Q: What does PBEsol on r²SCAN+rVV10 geometries give for a substrate-free film of 2 cation layers cut parallel to (0001) from a wurtzite-type AlN crystal (P63mc) (2×2 in-plane cell, positive termination decorated with F⁻ and negative termination with H⁺, 3 of each per 33 Å²) (remark: not checked against measurements; sensitive to the arrangement of H)?
A: The difference in vacuum energy level, positively poled face minus negatively poled face is 3.04 eV.

Task: estimate the r²SCAN+rVV10 result for a free-standing (001) slab of polar orthorhombic (Pca21) ZrO2 with 6 cation layers (polar axis [001], 1 H2O added to each side of the 27 Å² surface cell, positive and negative refer to the as-cut polarization) (remark: not checked against measurements; the film left that phase as it relaxed, and what it became depends on the search; sensitive to the arrangement of H).
Answer: difference in vacuum energy level, positively poled face minus negatively poled face -0.42 eV

Q: What does LDA on r²SCAN+rVV10 geometries give for a free-standing (001) slab of polar orthorhombic (Pca21) Hf0.5Zr0.5O2 with 6 cation layers ([001] polar axis, layer-by-layer Hf/Zr ordering, O → 2 Cl exchange on both faces (1 per face per 26 Å²), faces assigned by as-cut polarity) (remark: not checked against measurements; the film left that phase as it relaxed, and what it became depends on the search)?
A: The difference in vacuum energy level, positively poled face minus negatively poled face is -0.16 eV.